r²SCAN predicts that Co6HfNbSc4 [I4/mmm, #139] (remark: without LO-TO splitting) has a highest-frequency Γ mode without LO–TO splitting of 282 1/cm. LDA gives GeIr3 [I4/mcm, #140] a density of electronic states g(E) within roughly 0.2 eV on either side of the Fermi level of 0.565 states/eV per atom.